## SrCa2PN (P4/mmm), electrons
HSE06 + SOC results
peak τ-scaled power factor σS²/τ at room temperature: 3.3 ×10¹⁰ W/(m K² s)
peak τ-scaled power factor σS²/τ at 600 K: 11 ×10¹⁰ W/(m K² s)
peak τ-scaled power factor σS²/τ at 900 K: 22 ×10¹⁰ W/(m K² s)

## high-pressure clinoenstatite (MgSiO3), electrons in the conduction band
HSE06 + SOC results
peak τ-scaled power factor σS²/τ at room temperature: 2.7 ×10¹⁰ W/(m K² s)
peak τ-scaled power factor σS²/τ at 600 K: 7.5 ×10¹⁰ W/(m K² s)
peak τ-scaled power factor σS²/τ at 900 K: 14 ×10¹⁰ W/(m K² s)

## MgGe2O5 (C2/c, no. 15), valence-band holes
HSE06 + SOC results
peak τ-scaled power factor σS²/τ at room temperature: 15 ×10¹⁰ W/(m K² s)
peak τ-scaled power factor σS²/τ at 600 K: 29 ×10¹⁰ W/(m K² s)
peak τ-scaled power factor σS²/τ at 900 K: 33 ×10¹⁰ W/(m K² s)

## Mg2Cd2TeSe3 (C2, no. 5), valence-band holes
HSE06 + SOC results
peak τ-scaled power factor σS²/τ at room temperature: 8.1 ×10¹⁰ W/(m K² s)
peak τ-scaled power factor σS²/τ at 600 K: 25 ×10¹⁰ W/(m K² s)
peak τ-scaled power factor σS²/τ at 900 K: 38 ×10¹⁰ W/(m K² s)

## LaY15O24 (C2, no. 5), electrons in the conduction band
HSE06 + SOC results
peak τ-scaled power factor σS²/τ at room temperature: 3.0 ×10¹⁰ W/(m K² s)
peak τ-scaled power factor σS²/τ at 600 K: 7.9 ×10¹⁰ W/(m K² s)
peak τ-scaled power factor σS²/τ at 900 K: 13 ×10¹⁰ W/(m K² s)

## Bi3O3(AsO4) (R3m, no. 160), electrons in the conduction band
r2SCAN + SOC results
peak τ-scaled power factor σS²/τ at room temperature: 17 ×10¹⁰ W/(m K² s)
peak τ-scaled power factor σS²/τ at 600 K: 30 ×10¹⁰ W/(m K² s)
peak τ-scaled power factor σS²/τ at 900 K: 37 ×10¹⁰ W/(m K² s)

## D022 VAl3 (I4/mmm, no. 139), electrons in the conduction band
r2SCAN + SOC results
remark: The undoped crystal's own electrons and holes change the coefficient by 10 μV/K or more up to 10²⁰ per cm³ at 300 K, up to 10²¹ at 600 K and up to 10²¹ at 900 K, and the second set's often at heavier doping and lower temperature too. Those values, of which some even have their sign reversed, hang on the overlap, and on giving electrons and holes the same relaxation time. HSE06 gives these bands no gap
peak τ-scaled power factor σS²/τ at room temperature: 2.7 ×10¹⁰ W/(m K² s)
peak τ-scaled power factor σS²/τ at 600 K: 7.7 ×10¹⁰ W/(m K² s)
peak τ-scaled power factor σS²/τ at 900 K: 9.4 ×10¹⁰ W/(m K² s)

## hexagonal antiperovskite Ba3SbN (P63/mmc, no. 194), valence-band holes
r2SCAN + SOC results
remark: The undoped crystal's own electrons and holes change the coefficient by 10 μV/K or more up to 10¹⁸ per cm³ at 900 K, and the second set's often at heavier doping and lower temperature too. Those values hang on the gap, and on giving electrons and holes the same relaxation time. r2SCAN usually makes a gap too narrow. HSE06 gives these bands a gap of 1.30 eV
peak τ-scaled power factor σS²/τ at room temperature: 5.1 ×10¹⁰ W/(m K² s)
peak τ-scaled power factor σS²/τ at 600 K: 14 ×10¹⁰ W/(m K² s)
peak τ-scaled power factor σS²/τ at 900 K: 23 ×10¹⁰ W/(m K² s)